Computed values

At the DFT (LDA) level, YB₃O₆ [Ibam, orthorhombic] ((100)-plane biaxial strain: +1.2%) shows a calculated minimum direct band gap of 4.955 eV.